DFT results

compound & case & functional & remark & result \\
\hline
methylated amorphous SiO2 (a model of SiOCH), with 2.8 Si-CH3 and 1.4 OH per nm² & reaction O-H* + MoO2Br2 → O-MoOBr2(OH)*, 1.45 nm² cell, gas at 10 Pa & transition-state theory on rev-vdW-DF2//r2SCAN+rVV10 & this method missed its lab check on sticking probabilities; one patch of a glass that a learned potential made; the slab may have a lower form; with estimated vibrations & log10 of the rate constant of the reaction from the adsorbed state in s⁻¹ (250 °C) 3.5 \\
amorphous HfO2 with 6.7 OH/nm² & reaction SiMe(NMe2)3 → SiMe(NMe2)2* + NMe2* (SiMe(NMe2)3 = tris(dimethylamino)(methyl)silane), supercell area 1.19 nm², p_gas = 10 Pa & transition-state theory on ωB97M-V//r2SCAN+rVV10 & r2SCAN+rVV10 missed its lab check on sticking probabilities; one patch of a glass that a learned potential made; with estimated vibrations & log10 of the rate constant of the reaction from the adsorbed state in s⁻¹ (250 °C) -3.6 \\
a-Si3N4 with 4.3 NH2/nm² and 4.3 NH/nm² & reaction N-[C3H7Cl2Si]* + MoCl5 → N-MoCl4* + [C3H7Cl2Si]Cl at a full inhibitor layer of trichloro(propyl)silane (bound by Si(nPr)Cl3 + H* → SiC3H7Cl2* + HCl; 2.6 per nm²), less one molecule per cell,, supercell area 1.16 nm², p_gas = 10 Pa & transition-state theory on HSE06-D3(BJ)//r2SCAN+rVV10 & not checked against measurements; from a constrained structure, not a true saddle; its edge-sharing tetrahedra may be unusually reactive; one patch of a glass that a learned potential made; the slab has a lower form; with estimated vibrations & log10 of the rate constant of the reaction from the adsorbed state in s⁻¹ (400 °C) -7.0 \\